Calculated properties

Crystal, Space group, System, Functional, Remark, Result
ScPS₄ (scandium thiophosphate), P1̄, "(011) facet, outermost layer S, subsurface S, P and Sc, from the bulk band edges", HSE, -, ionisation energy 7.19 eV
cinnabar-type mercury selenide, -, "substitutional Co on the Hg site (Co(Hg)), growth conditions giving the lowest defect formation energy", r²SCAN+rVV10 with HSE06 band edges, further charges may be stable, "defect formation energy ΔH_D,q (q = +3, E_F = E_V) 1.07 eV; defect formation energy ΔH_D,q (q = +2, E_F = E_V) 0.58 eV; defect formation energy ΔH_D,q (q = +1, E_F = E_V) 0.40 eV; defect formation energy ΔH_D,q (q = 0, E_F = E_V) 0.55 eV; defect formation energy ΔH_D,q (q = -1, E_F = E_V) 1.93 eV"
ordered MgGe₀.₅Si₀.₅N₂, Pmn2₁, "Ge-on-Si antisite defect (Ge(Si)), growth conditions giving the lowest defect formation energy", r²SCAN with HSE06 band edges, -, "defect formation energy ΔH_D,q (q = 0, E_F = E_V) 0.06 eV"
In₂PbS₄, Pnma, "(100) facet, outermost layer Pb, subsurface S, from the bulk band edges", r²SCAN, -, ionisation energy 5.43 eV
hexagonal Mn₃Sn, -, isolated Ba solute atom, r²SCAN, it replaces Mn, E_sol at the solubility limit 4.71 eV; ΔV on adding the solute 34.8 Å³ per solute atom
4H-Ge, P63/mmc, "In on Ge's site, site 4f at 1/3 2/3 0.16, in the growth that favours it most", r²SCAN with HSE06 band edges, -, formation energy (E_F = E_g/2) 0.41 eV
Cs (cesium), Fm3̄m, "(100) facet, outermost layer Cs, subsurface Cs", r²SCAN, -, perpendicular relaxation of the outermost cesium atoms away from the slab's central plane 0.01 Å
Cl₁₁CsHg₅, C2/m, "(110) facet, outermost layer Cl, subsurface Hg (out of HgCl) and Cl, from the bulk band edges", r²SCAN+rVV10, -, ionisation energy 7.58 eV
CuAl₀.₈₇₅Ga₀.₁₂₅S₂, I4̄2d, random substitutional alloy, HSE, -, calculated VBM–CBM gap 2.96 eV
fibrous red P, P-1, "interstitial P, in the growth that favours it most", r²SCAN+rVV10 with HSE06 band edges, -, "defect formation energy ΔH_D,q (q = +2, E_F = E_V) 0.55 eV; defect formation energy ΔH_D,q (q = +1, E_F = E_V) 0.18 eV; defect formation energy ΔH_D,q (q = 0, E_F = E_V) 1.28 eV; defect formation energy ΔH_D,q (q = -1, E_F = E_V) 2.40 eV"
C15 CaPt₂, Fd3̄m, "(110) facet, outermost layer a half-occupied layer of Pt, subsurface CaPt", r²SCAN, -, average surface stress (f_xx + f_yy)/2 (positive in tension) 1.5 N/m
Rh₂Sc₃Y₂, C2/m, "(001) facet, outermost layer Sc, subsurface Rh", r²SCAN, -, workfunction 2.99 eV
As₄BeGe₂Zn, I4̄2m, "substitutional O on the As site (O(As)), growth conditions giving the lowest defect formation energy", r²SCAN with HSE06 band edges, further charges may be stable, "defect formation energy ΔH_D,q (q = 0, E_F = E_V) 4.01 eV; defect formation energy ΔH_D,q (q = -1, E_F = E_V) 4.22 eV"
CsNiCl3-type cesium cadmium bromide, -, "native Br interstitial (Brᵢ), growth conditions giving the lowest defect formation energy", r²SCAN+rVV10 with HSE06 band edges, -, formation energy (E_F = E_g/2) 2.14 eV
beta-gallium oxide, C2/m, substitutional Hf on the Ga site paired with substitutional Ti on the Ga site (Hf(Ga)–Ti(Ga)), HSE, -, (+/2+) CTL above the VBM 3.14 eV; (+/2+) CTL below the CBM 1.04 eV
Na₂O₃Ru, C2/c, "(010) facet, outermost layer a half-occupied layer of Na₂Ru₂, subsurface 2 O, from the bulk band edges", r²SCAN, -, E_vac − E_CBM 2.78 eV
SrCu(OH)₄·H₂O, P2/c, "(101̄) facet, outermost layer H, subsurface a half-occupied layer of O, H, H, SrO, H and 2 O, from the bulk band edges", HSE, -, ionisation energy 5.54 eV
Ga₅RhU, P4/mmm, "(100) facet, outermost layer 3 Ga, subsurface URhGa₂", r²SCAN, -, workfunction 4.61 eV
tetragonal tin monoxide, P4/nmm, "Auᵢ migration, charge state +1", HSE, -, energy barrier for migration within the (0 0 1) plane 0.33 eV
In₃Sr, P6₃/mmc, "(101̄0) facet, outermost layer 2 In, subsurface In", r²SCAN, -, perpendicular relaxation of the outermost indium atoms away from the slab's central plane -0.51 Å
TaMnIrPt, Pmmm, "(111) surface, ending in TaMnIrPt over TaMnIrPt", r²SCAN, -, surface energy 2.08 J m-2
defect chalcopyrite cadmium gallium telluride, I4̄, "(110) facet, outermost layer a half-occupied layer of CdGa, subsurface Te", r²SCAN+rVV10, -, calculated surface bandgap E_g 1.39 eV
DyPtSb, F4̄3m, "(311) facet, outermost layer a half-occupied layer of Pt, subsurface Dy", r²SCAN, -, workfunction 2.96 eV
rock salt barium sulfide, Fm3̄m, "substitutional Eu on the Ba site (Eu(Ba)), growth conditions giving the lowest defect formation energy", r²SCAN+rVV10 with HSE06 band edges, further charges may be stable, formation energy (E_F = E_g/2) 0.15 eV